{"compound": "HfPbO4", "space_group": "I41/a", "method": "DFT (r2SCAN)", "net magnetic moment μ [Bohr magnetons per atom]": 0.00}
{"compound": "copper(110) grown on zinc hexafluorostannate (01-12), coincidence cell 2", "method": "r2SCAN+rVV10", "remark": "this method failed a lab check: work of separation", "interface separation energy [J/m^2]": 0.502}